Calculated properties

Q: What does rev-vdW-DF2 give for the reaction Ti(N(CH3)2)3Cp(g) + 4 SiH2I2(g) → TiSi2(s) + CpH(g) + 2 SiI4(g) + 3 CH3NCH2(g) + 5 H2(g) (remark: this method missed its lab check, putting depositions too far uphill)?
A: The electronic reaction energy is 3.89 eV, the reaction free energy with each gas at 1 bar (200 °C) is -0.23 eV, the reaction free energy with each gas at 1 bar (300 °C) is -0.96 eV and the reaction free energy with each gas at 1 bar (400 °C) is -1.70 eV.